| crystal | symmetry | system | theory | result |
|---|---|---|---|---|
| ErCoGa5 | P4/mmm, No. 123 | neutral Co vacancy, 28-atom cell | PBEsol | spin polarization near the Fermi level -69.92 %; total spin moment m_s of the cell 9.488 μ_B; maximum spin magnetic moment on a single atom 2.503 μ_B |
| GdNiO3 | R-3c, No. 167 | - | TM | spin polarization near the Fermi level 17.20 %; maximum spin magnetic moment on a single atom 6.759 μ_B |